Simulation summary

| Crystal | Symmetry | Method | Result |
|---|---|---|---|
| beta-CrPO4 | - | r2SCAN+U | Wulff shape elongation 1.16; particle flatness (Wulff model) 1.2; fraction of the Wulff shape covered by the predominant {hkl} family 50 %; Wulff-averaged surface energy 1.12 J m-2; formation energy of a 5 nm nanoparticle -2.370 eV per atom; equilibrium morphology sphericity 0.90 |
| Ga2Mn2LuC | No. 123 | r2SCAN | Wulff shape elongation 1; particle flatness (Wulff model) 1.2; formation energy of a 5 nm nanoparticle -0.179 eV per atom; equilibrium morphology sphericity 0.95 |
| Sn3As2Te2S4 | R-3m | r2SCAN+rVV10 | Wulff shape elongation 1; particle flatness (Wulff model) 1.72; fraction of the Wulff shape covered by the predominant {hkl} family 65 %; Wulff-averaged surface energy 0.23 J m-2; formation energy of a 5 nm nanoparticle -0.200 eV per atom |
| Y2La2O | No. 123 | r2SCAN | Wulff shape elongation 1.04; particle flatness (Wulff model) 1; fraction of the Wulff shape covered by the predominant {hkl} family 32 %; Wulff-averaged surface energy 0.973 J m-2; formation energy of a 5 nm nanoparticle -1.024 eV per atom; equilibrium morphology sphericity 0.95 |
| α″-Cd3As2 | - | r2SCAN+rVV10 | Wulff shape elongation 1.01; particle flatness (Wulff model) 1; fraction of the Wulff shape covered by the predominant {hkl} family 89 %; Wulff-averaged surface energy 0.489 J m-2; formation energy of a 5 nm nanoparticle -0.045 eV per atom; equilibrium morphology sphericity 0.88 |
| scheelite SrWO4 | I41/a | r2SCAN+U | Wulff shape elongation 1; particle flatness (Wulff model) 1.18; fraction of the Wulff shape covered by the predominant {hkl} family 38 %; Wulff-averaged surface energy 0.64 J m-2; formation energy of a 5 nm nanoparticle -2.753 eV per atom; equilibrium morphology sphericity 0.941 |
| Zr3CN2 | No. 164 | r2SCAN | Wulff shape elongation 1; particle flatness (Wulff model) 1.01; fraction of the Wulff shape covered by the predominant {hkl} family 98 %; Wulff-averaged surface energy 1.647 J m-2; formation energy of a 5 nm nanoparticle -1.473 eV per atom; equilibrium morphology sphericity 0.81 |
| Sn2FeLa6 | No. 225 | r2SCAN | Wulff shape elongation 1; particle flatness (Wulff model) 1; Wulff-averaged surface energy 0.684 J m-2; formation energy of a 5 nm nanoparticle -0.295 eV per atom; equilibrium morphology sphericity 0.93 |
| Mn2EuB6 | No. 71 | r2SCAN | Wulff shape elongation 1.11; particle flatness (Wulff model) 1.09; Wulff-averaged surface energy 2.251 J m-2; formation energy of a 5 nm nanoparticle -0.330 eV per atom |
| LaBaO | No. 129 | r2SCAN+rVV10 | Wulff shape elongation 1; particle flatness (Wulff model) 1.23; fraction of the Wulff shape covered by the predominant {hkl} family 46 %; Wulff-averaged surface energy 0.53 J m-2; formation energy of a 5 nm nanoparticle -1.869 eV per atom; equilibrium morphology sphericity 0.93 |
| La5CaS8 | No. 82 | r2SCAN+rVV10 | Wulff shape elongation 1; particle flatness (Wulff model) 1.01; Wulff-averaged surface energy 0.90 J m-2; formation energy of a 5 nm nanoparticle -2.345 eV per atom; equilibrium morphology sphericity 0.97 |
| Ga2Ta | No. 63 | r2SCAN | Wulff shape elongation 1.07; particle flatness (Wulff model) 1.06; fraction of the Wulff shape covered by the predominant {hkl} family 44 %; Wulff-averaged surface energy 1.71 J m-2; formation energy of a 5 nm nanoparticle -0.013 eV per atom; equilibrium morphology sphericity 0.94 |
| Mn2Sb2O7 | Fd-3m | r2SCAN | Wulff shape elongation 1; particle flatness (Wulff model) 1 |
| Sn2Ti6P | No. 189 | r2SCAN | Wulff shape elongation 1.04; particle flatness (Wulff model) 1; fraction of the Wulff shape covered by the predominant {hkl} family 44.4 %; Wulff-averaged surface energy 1.84 J m-2; formation energy of a 5 nm nanoparticle -0.422 eV per atom; equilibrium morphology sphericity 0.97 |
| IrLa2O6 | No. 14 | r2SCAN | Wulff shape elongation 1.07; particle flatness (Wulff model) 1.07; fraction of the Wulff shape covered by the predominant {hkl} family 45 %; Wulff-averaged surface energy 0.701 J m-2; formation energy of a 5 nm nanoparticle -2.385 eV per atom; equilibrium morphology sphericity 0.86 |
| Al2Zr5C3 | No. 166 | r2SCAN | Wulff shape elongation 1.09; particle flatness (Wulff model) 1; fraction of the Wulff shape covered by the predominant {hkl} family 43 %; Wulff-averaged surface energy 1.89 J m-2; formation energy of a 5 nm nanoparticle -0.553 eV per atom; equilibrium morphology sphericity 0.91 |